Computed values

Calculations on thermal CoSi2 ALD with the precursor [Co(tmeda)Cl2] pulsed before the co-reactant SiH2Cl2 on the mixed Co–Si termination of CoSi2(110) (doses: 10 Pa for 2 s then 100 Pa for 10 s, with 5 s purges, tmeda: tetramethylethylenediamine) with a mean-field microkinetic model on optB88-vdW//rev-vdW-DF2 (worse than guessing on published processes) (remark: this model missed its lab check; growth from the precursor alone may be false; the model has no sink for the precursor's carbon, so any that stays limits growth; some by-products' volatility is assumed; saturation is unsure, as dense layers rebuild the surface; a dose's limit may be the assumed depth at some temperatures) yield a lowest temperature of the ALD window (scanned from 50 to 400 °C) of 225 °C.
With a mean-field microkinetic model on optB88-vdW//rev-vdW-DF2 (worse than guessing on published processes), we obtain for thermal ALD of Co on Co(0001) from Co(CH2CHCH2)(CO)3, then HCOOH (doses: 10 Pa for 2 s then 100 Pa for 10 s, with 5 s purges) (remark: this model missed its lab check; the model has no sink for the precursor's carbon, so any that stays limits growth; saturation is unsure, as dense layers rebuild the surface) a lowest temperature of the ALD window (scanned from 50 to 400 °C) of 325 °C.
Calculations on Rh(100) surface under thermal ALD of Rh with [RhCl(CO)2]2 and O3 supplied in turn (doses: 10 Pa for 2 s then 100 Pa for 10 s, with 5 s purges) with a mean-field microkinetic model on rev-vdW-DF2 (worse than guessing on published processes) (remark: this model missed its lab check; the model has no sink for the precursor's carbon, so any that stays limits growth; saturation is unsure, as dense layers rebuild the surface; the film may be impure; by-products leave only because the model's crowding weakens their binding) yield a lowest temperature of the ALD window (scanned from 50 to 400 °C) of 175 °C.
With a mean-field microkinetic model on r2SCAN+rVV10//rev-vdW-DF2 (worse than guessing on published processes), we obtain for thermal ALD of Ru on Ru(10-11) from Ru(EtCp)2, then N2H4 (doses: 10 Pa for 2 s then 100 Pa for 10 s, with 5 s purges) (remark: this model missed its lab check; the model has no sink for the precursor's carbon, so any that stays limits growth) a lowest temperature of the ALD window (scanned from 50 to 400 °C) of 400 °C.
Calculations on thermal ALD of NiSi on Ni/Si-terminated NiSi(010) (axes b < a < c) from Ni(tmeda)Cl2, then SiH4, then H2 (doses: 10 Pa for 2 s then 100 Pa for 10 s then 100 Pa for 10 s, with 5 s purges, tmeda: tetramethylethylenediamine) with a mean-field microkinetic model on optB88-vdW//rev-vdW-DF2 (worse than guessing on published processes) (remark: this model missed its lab check; growth from the precursor alone may be false; the model has no sink for the precursor's carbon, so any that stays limits growth; some by-products' volatility is assumed; saturation is unsure, as dense layers rebuild the surface; a dose's limit may be the assumed depth at some temperatures) yield a lowest temperature of the ALD window (scanned from 50 to 400 °C) of 50 °C.
With a mean-field microkinetic model on optB88-vdW//rev-vdW-DF2 (worse than guessing on published processes), we obtain for thermal ALD of Ni on Ni(111) from Ni(iPr-dad)2, then NH3 (doses: 10 Pa for 2 s then 100 Pa for 10 s, with 5 s purges, iPr-dad: 1,4-diisopropyl-1,4-diazabutadiene) (remark: this model missed its lab check; the model has no sink for the precursor's carbon, so any that stays limits growth; saturation is unsure, as dense layers rebuild the surface; near this end, the cycles swing, perhaps falsely, and their mean is taken) a lowest temperature of the ALD window (scanned from 50 to 400 °C) of 325 °C.